First-principles data

formula, symmetry, case, functional, remark, result
monoclinic HfO2, -, "In-Y pair (InHf–YHf), charge -1, spin 1/2, about C1 symmetry, nucleus: O with 3 Hf at 2.06 to 2.13 Å, 2.54 Å from the atom with the most spin", r²SCAN on HSE06 geometries, this charge is never the stable one; in a test radical the isotropic part was over 25% off the all-electron value, ¹⁷O isotropic hyperfine coupling constant -17.6 MHz; anisotropic ¹⁷O hyperfine coupling constant b (A∥ = a + 2b) -14.9 MHz
theta-Al2O3, -, "Ga-Hf pair (GaAl–HfAl), charge 0, spin 1/2, on the Al site with 4 O at a mean 1.77 Å and the Al site with 6 O at a mean 1.93 Å, about C1 symmetry, nucleus: O with 1 Al at 1.79 Å, 1 Ga at 1.87 Å and 1 Hf at 2.02 Å, 2.02 Å from the atom with the most spin", HSE, this charge is never the stable one, ¹⁷O isotropic hyperfine coupling constant -71.8 MHz; anisotropic ¹⁷O hyperfine coupling constant b (A∥ = a + 2b) -14.6 MHz; e²qQ/h for ¹⁷O -2.39 MHz; quadrupolar asymmetry parameter ηQ 0.17; integrated spin magnetization in the atom's Voronoi volume 0.104 electrons; l = 0 projected spin population in the atom's PAW sphere 0.008 electrons
monoclinic ZrO2, P21/c, "N on O's site next to Ta on Zr's site, charge +1, spin 1/2, on the O site with 3 Zr at a mean 2.09 Å, about C1 symmetry, nucleus: O with 3 Zr at 2.06 to 2.15 Å, 2.82 Å from the atom with the most spin", HSE, this charge is never the stable one, ¹⁷O isotropic hyperfine coupling constant -5.27 MHz; anisotropic ¹⁷O hyperfine coupling constant b (A∥ = a + 2b) -3.81 MHz; e²qQ/h for ¹⁷O 0.56 MHz; quadrupolar asymmetry parameter ηQ 0.83; integrated spin magnetization in the atom's Voronoi volume 0.022 electrons; l = 0 projected spin population in the atom's PAW sphere 0.001 electrons
HfZrO4, Pc, "F on O's site next to La on Zr's site, polar orthorhombic phase, Hf and Zr in alternate (001) planes, charge +1, spin 1/2, on the O site with 2 Hf and 1 Zr at a mean 2.11 Å, about C1 symmetry, nucleus: O with 1 O at 2.07 Å, 2 Hf at 2.20 to 2.33 Å and 2 Zr at 2.21 to 2.26 Å, 2.07 Å from the atom with the most spin", HSE, "a lower, rearranged state exists", ¹⁷O isotropic hyperfine coupling constant -72.8 MHz; anisotropic ¹⁷O hyperfine coupling constant b (A∥ = a + 2b) -65.7 MHz; e²qQ/h for ¹⁷O -6.43 MHz; quadrupolar asymmetry parameter ηQ 0.23; integrated spin magnetization in the atom's Voronoi volume 0.402 electrons; l = 0 projected spin population in the atom's PAW sphere 0.012 electrons